Simulation summary

Within PET-OMat-S (machine-learned potential), ZnCd5O6 (space group R32) (remark: doubtful: the cell and its end members may not have kept one structure) is found to have an energy of mixing from CdO and ZnO in the P63/mmc structure of 19.25 meV/atom.